Computed values

- trigonal CdZrTeO<sub>6</sub> (P312): r2SCAN meta-GGA shear modulus 45 GPa, Young modulus 119 GPa